Computed values

| crystal | case | method | remark | log₁₀ of the equilibrium fractional surface coverage of the undissociated molecule at 250 °C, reactions excluded |
|---|---|---|---|---|
| clean W(110) | (cyclopentadienyl)tris(dimethylamido)zirconium adsorbed on a full inhibitor layer of aniline (bound by aniline → C6H6N* + ½ H2; 2.7 per nm²), less one molecule per cell,, 1.48 nm² cell, gas at 10 Pa | transition-state theory on r2SCAN+rVV10 | not checked against measurements; with estimated vibrations | -2.2 |
| bare TiN(100) | tricarbonyl(trimethylenemethane)ruthenium adsorbed on a full inhibitor layer of diethyl disulfide (bound by Et2S2 → 2 C2H5S*; 2.8 per nm²), less one molecule per cell,, 1.78 nm² cell, gas at 10 Pa | transition-state theory on optB88-vdW//r2SCAN+rVV10 | not checked against measurements; with estimated vibrations | -4.8 |
| NH2-terminated α-cristobalite SiO2(101) (4.9 NH2/nm²) | (cyclopentadienyl)tris(dimethylamido)hafnium adsorbed, 1.63 nm² cell, gas at 10 Pa | transition-state theory on rev-vdW-DF2//r2SCAN+rVV10 | not checked against measurements; the slab has a lower form; the surface is metastable, as it has a lower form | -8.5 |
| clean Ru(0001) | bis(ethylcyclopentadienyl)ruthenium adsorbed on a full inhibitor layer of benzenethiol (bound by PhSH → C6H5S* + ½ H2; 1.9 per nm²), less one molecule per cell,, 1.57 nm² cell, gas at 10 Pa | transition-state theory on optB88-vdW//r2SCAN+rVV10 | not checked against measurements; the inhibitors move aside, over an unknown barrier; with estimated vibrations | 0.0 |
| a-HfO2 slab with 6.7 surface OH per nm² | HfCl4 adsorbed on a full inhibitor layer of FC6H4NH2 (bound by FC6H4NH2 + OH* → C6H5NF* + H2O; 3.3 per nm²), 1.19 nm² cell, gas at 10 Pa | transition-state theory on HSE06-D3(BJ)//r2SCAN+rVV10 | not checked against measurements; it binds more strongly between the inhibitors; one patch of a glass that a learned potential made; rates may be too high at low temperature; with estimated vibrations | -7.3 |
| a-Si3N4 with 4.3 NH2/nm² and 4.3 NH/nm² | bis(hexafluoroacetylacetonato)copper adsorbed, 2.33 nm² cell, gas at 10 Pa | transition-state theory on HSE06-D3(BJ)//r2SCAN+rVV10 | not checked against measurements; a lower, reacted state exists; one patch of a glass that a learned potential made; the slab has a lower form | -0.5 |
| clean Cu(111) | (cyclopentadienyl)trimethoxohafnium adsorbed on a full inhibitor layer of aniline (bound by aniline → C6H6N* + ½ H2; 5.4 per nm²), 1.48 nm² cell, gas at 10 Pa | transition-state theory on r2SCAN+rVV10 | not checked against measurements; with estimated vibrations | -10.2 |
| amorphous MoO3 with 4.1 OH per nm² (a model of molybdenum's native oxide) | bis(ethylcyclopentadienyl)ruthenium adsorbed on a full inhibitor layer of bis(dimethylamino)dimethylsilane (bound by SiMe2(NMe2)2 + H* → SiC4H12N* + C2H7N; 2.0 per nm²), less one molecule per cell,, 1.46 nm² cell, gas at 10 Pa | transition-state theory on optB88-vdW//r2SCAN+rVV10 | not checked against measurements; one patch of a glass that a learned potential made; the adsorbed precursor is ionized, so this holds only at about one per cell; with estimated vibrations | -2.6 |